Calculated properties

Q: What does rev-vdW-DF2 give for adsorbed SiOCH(CH2N(CH3)2)(CH3) on the Ni/Si-terminated (111) surface of NiSi?
A: The shortest bond from adsorbate N to surface Si is 2.09 Å, the shortest bond from adsorbate Si to surface Si is 2.37 Å, the shortest bond from adsorbate Si to surface Ni is 2.56 Å, the longest C-C bond length within the adsorbate is 1.54 Å, the longest C-N bond length within the adsorbate is 1.51 Å and the C-O bond length within the adsorbate is 1.44 Å.

Task: estimate the r2SCAN+rVV10 result for the N adatom on the clean buckled-dimer Si(100)-p(2×2) surface (0.85/nm² coverage).
Answer: shortest bond from adsorbate N to surface Si 1.63 Å